Simulation summary

gaseous NFBr, name: bromofluoronitrogen
functional: ωB97X-D3(BJ)
N-F distance: 1.353 Å
N-Br distance: 1.851 Å
Br-N-F angle: 107 degrees